Computed values

compound, space group, case, functional, result
LiAuH2S2, Pm, -, GGA-PBEsol, volume 15 Å³ per atom
HfMoNiGa5, Pmm2, -, SevenNet-l3i5 (machine-learned potential), energy of formation -0.3 eV per atom
C6H16I2N2Pd, C2/c, under 3 GPa pressure, HSE, computed smallest direct gap 2.650 eV; hole mass (harmonic mean over directions) 1.457 m_e
BaZnPbGa2, Imm2, -, HSE12s, volume 25 Å³ per atom
ZnGe2O5, P-1, -, r²SCAN, volume 10 Å³ per atom
MnPdP, Pmmn, spins 90° spiral, GGA-PBEsol, lattice constant a 3.616 Å; lattice constant b 3.620 Å; lattice constant c 5.860 Å; density 8.329 g/cm³; mean distance to the nearest neighbour 2.267 Å
CdB2C8N8, P-3m1, -, rev-vdW-DF2, density 1.832 g/cm³; mean distance to the nearest neighbour 1.266 Å; lattice constant a 7.780 Å; lattice constant c 5.916 Å; mean distance from the Cd site to its 6 nearest neighbours 2.331 Å
Al2SeSCl2, Pm, -2.4% [010] uniaxial strain, rev-vdW-DF2, computed smallest direct gap 3.480 eV
NaYIn2I6, R3, -, SevenNet-l3i5 (machine-learned potential), volume 46 Å³ per atom
KYbBr3, Pm-3m, -0.75% biaxial strain in the (111) plane, MACE-MPA-0 (machine-learned potential), "energy relative to the unstrained cell 0.433 meV/atom; mean in-plane stress, positive in tension -0.250 GPa"
NiAgB2F8, P-3m1, -, optB88-vdW, density of states within about 0.4 eV of the Fermi level 0.289 states/eV per atom; spin polarisation near the Fermi level -80.68 %; largest spin moment on one atom 1.127 μB
MgHf2B6, P6/mmm, -, GGA-PBEsol, density of states within about 0.2 eV of the Fermi level 0.160 states/eV per atom; shear modulus (Hill average) 213.3 GPa; Young's modulus (Hill average) 487.2 GPa; elastic constant C11 553.2 GPa; elastic constant C12 80.22 GPa; elastic constant C13 86.08 GPa
HfTi7O16, P1, +2% [001] uniaxial strain, r²SCAN, "hole mass (harmonic mean over directions) 1.549 m_e; energy relative to the unstrained cell 2.305 meV/atom; uniaxial stress, positive in tension 3.629 GPa"
Mg2TaN3, C2/c, -, GGA-PBEsol, static permittivity 22
ZrTiSe4, P2/m, -3% [010] uniaxial strain, DFT-LDA, "density of states within about 0.2 eV of the Fermi level 0.261 states/eV per atom; energy relative to the unstrained cell 6.700 meV/atom; uniaxial stress, positive in tension -3.336 GPa"
GeClBr, C2/m, under 2 GPa pressure, GAM, mean electron mass 0.44 electron masses
Mo3Se4Te2, P3m1, under 4 GPa pressure, rev-vdW-DF2, volume 21 Å³ per atom
Ag2SiSe3, Cc, -, HSE, mean distance from the Se site to its first shell of neighbours 2.592 Å
Ta6CrOsRu4, Immm, at the lattice parameters of V6CrOsRu4, GGA-PBEsol, mean distance to the nearest neighbour 2.519 Å; mean distance from the Ta site to its 14 nearest neighbours 2.733 Å
Au5Cd, P-62m, -, SevenNet-l3i5 (machine-learned potential), volume 19 Å³ per atom
Mg4Zn3CdSe8, C2, "uniaxial [001] strain of +4.5%, laterally clamped", r²SCAN0, computed smallest direct gap 3.559 eV
Y3Ga2SiGe, Cm, -, HSE, density of states within about 0.2 eV of the Fermi level 0.368 states/eV per atom; shear modulus (Hill average) 54.73 GPa; Young's modulus (Hill average) 133.8 GPa; Poisson's ratio (Hill average) 0.223; longitudinal speed of sound in a polycrystal 5.281 km/s; transverse speed of sound in a polycrystal 3.154 km/s
YIr2P2, P4/nmm, -, GGA-PBEsol, energy of formation -1.1 eV per atom
In2Al2Ga2Te5Se, Cm, +1.5% uniaxial strain along [010], HSE06+D3, "computed smallest direct gap 1.620 eV; energy relative to the unstrained cell 1.232 meV/atom; uniaxial stress, positive in tension 0.871 GPa"